Computed values

initially bare GaAs(110), after adsorbing 4.4 O per nm², removal of one surface atom as GaO(g), 1.35 nm² cell; rev-vdW-DF2//r2SCAN+rVV10 (remark: not checked against measurements; a rebuilt layer, which a real surface needn't reach; an upper bound); removal energy (at the easiest site found, with any ligands taken from the surface) 5.79 eV
hydroxylated α-Al2O3(1-102), with 4.1 terminal OH and 4.1 bridging OH per nm², after adsorbing 0.8 HF per nm², removal of one surface atom as H2O(g), 1.22 nm² cell; r2SCAN+rVV10 (remark: not checked against measurements; an upper bound; the starting surface has a lower form); removal energy (at the easiest site found, with any ligands taken from the surface) 1.85 eV
rearranged bare monoclinic ZrO₂(001) after adsorption of 11.2 HF/nm², removal of one surface atom as H2O(g), 1.07 nm² cell; HSE06//r2SCAN+rVV10 (remark: not checked against measurements; a rebuilt layer, which a real surface needn't reach; an upper bound); removal energy (at the easiest site found, with any ligands taken from the surface) 0.59 eV
bare Pd(111) following bromine adsorption, 15.3 × 10¹⁴ cm⁻² Br added, removal of one surface atom as Pd(g), 0.79 nm² cell; r2SCAN+rVV10 (remark: not checked against measurements; a rebuilt layer, which a real surface needn't reach; an upper bound; its electronic state is in doubt; r2SCAN+rVV10's magnetism here may be an artefact); removal energy (at the easiest site found, with any ligands taken from the surface) 4.63 eV
bare Rh(100) following iodine adsorption, 13.9 × 10¹⁴ cm⁻² I added, removal of one surface atom as RhI4(g), 1.15 nm² cell; RPBE//r2SCAN+rVV10 (remark: not checked against measurements; a rebuilt layer, which a real surface needn't reach; an upper bound; r2SCAN+rVV10's magnetism here may be an artefact); removal energy (at the easiest site found, with any ligands taken from the surface) -0.79 eV
H-covered buckled-dimer Si₀.₅Ge₀.₅(100)-p(2×2) (13.1 H per nm², starting from the bare surface), removal of one surface atom as GeH4(g), 1.23 nm² cell; rev-vdW-DF2//r2SCAN+rVV10 (remark: not checked against measurements; a rebuilt layer, which a real surface needn't reach; an upper bound; one random arrangement of the alloy); removal energy (at the easiest site found, with any ligands taken from the surface) 0.71 eV
rearranged form of bare β-Si3N4(0001), after adsorbing 4.0 Cl per nm², removal of one surface atom as SiCl4(g), 1.50 nm² cell; HSE06//r2SCAN+rVV10 (remark: not checked against measurements; a rebuilt layer, which a real surface needn't reach; an upper bound); removal energy (at the easiest site found, with any ligands taken from the surface) 7.62 eV
4H-SiC(0001̄):H (one H per top C atom) following adsorption of 12.2 O per square nanometre, removal of one surface atom as Si(g), 0.98 nm² cell; rev-vdW-DF2//r2SCAN+rVV10 (remark: not checked against measurements; a rebuilt layer, which a real surface needn't reach; an upper bound; on the hexagonally stacked one of this polytype's two terraces); removal energy (at the easiest site found, with any ligands taken from the surface) 12.53 eV